Simulation summary

formula, functional, d(C–H) at the transition state for the bond being cleaved [angstrom], "ν_imag of the transition state (magnitude, slab frozen) [cm⁻¹]", net Bader charge of the adsorbate at the transition state [e], ZPE correction to the forward barrier [eV]
bond scission of adsorbed C₂H₄ that gives CH₂CH* and H* on rhodium (111), rev-vdW-DF2, 1.61, 762, -0.16, -0.17